DFT results

When Sr2Co2GaGe [P4mm] (on the lattice of Sr2Ir2GaGe) is calculated with PBEsol+SOC, the DOS within ~0.2 eV of EF is 0.778 states/eV per atom, the largest atomic spin magnetic moment is 0.382 μ_B and the largest magnitude of the atomic orbital moment μL is 0.014 μ_B. We ran DFT (r2SCAN) on hexagonal CNbRuZr [No. 186] and found that its DOS within ~0.2 eV of EF is 0.508 states/eV per atom. When monoclinic Ca4S6ScY [No. 12] is calculated with BEEF-vdW, the enthalpy of formation is -2.1 eV atom⁻¹. We ran DFT-PBEsol on monoclinic CGeSiSn5 [No. 6] and found that its nearest-neighbor distance averaged over Ge atoms is 2.542 Å and its nearest-neighbor distance averaged over Sn atoms is 2.472 Å. We ran SevenNet-0 (machine-learned potential) on tetragonal Al2Au3Ta [No. 123] and found that its enthalpy of formation is -0.2 eV atom⁻¹. When trigonal Al2Fe7 [No. 164] is calculated with SCAN+rVV10, the atomic volume is 12 Å3/atom. When tetragonal AlGeKO4 [No. 82] (in the KAlSiO4 lattice) is calculated with hybrid DFT (HSE06), the calculated Eg is 6.2 eV. When monoclinic Al2As2GaInSb2 [No. 8] (ε_[010] = +2.4%, uniaxial) is calculated with DFT (r2SCAN), the calculated Eg is 0.6 eV. We ran DFT-PBEsol on cubic lead(IV) sulfide (PbS2) [No. 205] and found that its enthalpy of formation is -0.3 eV atom⁻¹. When Hg2Zn3S3Se2 [R3m] is calculated with M08-SO, the calculated Eg is 2.7 eV. When cubic copper germanide (Cu3Ge) [No. 221] is calculated with r²SCAN+D3(BJ)+SOC, the DOS within ~0.2 eV of EF is 0.289 states/eV per atom and the average Fermi velocity is 10.38 10⁵ m/s. We ran DFT-PBEsol on hexagonal AuCd5 [No. 189] (in the AuAg5 lattice) and found that its basal-plane ρe-ph at room temperature is 4.499 uOhm cm, its c-axis resistivity due to electron-phonon scattering at room temperature is 2.998 uOhm cm, its electron-phonon coupling strength λ is 0.174 and its 300 K electron mean free path is 32.81 nm. When BaCuGe2 [R-3m] is calculated with PET-OMat-S (machine-learned potential), the B0 is 47 GPa. We ran r²SCAN+D3(BJ) on tetragonal Nb3Se2Ta [No. 99] ((001) in-plane biaxial strain of -1.5%) and found that its unit-cell parameter a is 3.328 Å, its lattice parameter c is 9.949 Å, its ρ is 9.307 g/cm³, its mean nearest-neighbor separation is 2.695 Å, its smallest first-neighbour distance of selenium is 2.633 Å and its maximum first-shell Se–neighbour separation r_max is 2.863 Å. We ran DFT-PBEsol on triclinic Au2CdGeS2Se2 [No. 1] (remark: doubtful) and found that its low-frequency dielectric constant is 11. When trigonal Co2GeSi2 [No. 164] (in the Co2Ga2Ge lattice) is calculated with DFT-PBEsol, the calculated Eg is 0.0 eV.